{"formula": "MnWSb7(BF4)7F36", "sg": "Cmm2", "xc": "r2SCAN+rVV10", "compression modulus [GPa]": 16}
{"formula": "GaNi6Ge2Sb", "sg": "Cmcm", "xc": "DFT-r2SCAN", "compression modulus [GPa]": 161}
{"formula": "Ba3SbBO3", "sg": "P63/mmc", "xc": "r2SCAN+rVV10", "compression modulus [GPa]": 50}
{"formula": "Zn3Se2S", "sg": "P3m1", "xc": "r2SCAN+rVV10", "compression modulus [GPa]": 72}
{"formula": "AgSbO3", "sg": "C2/m", "xc": "DFT-r2SCAN", "compression modulus [GPa]": 99}
{"formula": "IrNaSi", "sg": "P4/nmm", "xc": "DFT-r2SCAN", "compression modulus [GPa]": 64}
{"formula": "AuYO2", "sg": "P63/mmc", "xc": "DFT-r2SCAN", "compression modulus [GPa]": 125}
{"formula": "Ba6Sb2Te3", "sg": "R-3c", "xc": "r2SCAN+rVV10", "compression modulus [GPa]": 23}
{"formula": "AgPSe", "sg": "Pnma", "xc": "DFT-r2SCAN", "compression modulus [GPa]": 53}
{"formula": "Cu3Ir", "sg": "I4132", "xc": "DFT-r2SCAN", "compression modulus [GPa]": 208}
{"formula": "Ni3Co2P3", "sg": "I4/mmm", "xc": "DFT-r2SCAN", "compression modulus [GPa]": 188}
{"formula": "Zr7Lu8N6", "sg": "P-31m", "xc": "DFT-r2SCAN", "compression modulus [GPa]": 112}
{"formula": "Bi2Ba3O6", "sg": "I4/mmm", "xc": "DFT-r2SCAN", "compression modulus [GPa]": 78}
{"formula": "CuHf2N3", "sg": "R-3m", "xc": "DFT-r2SCAN", "compression modulus [GPa]": 209}
{"formula": "Fe8NiBa7As16O44", "sg": "Pm", "xc": "r2SCAN+U", "compression modulus [GPa]": 65}
{"formula": "Ni5Pt10CuZn3Al", "sg": "Pm", "xc": "DFT-r2SCAN", "compression modulus [GPa]": 218}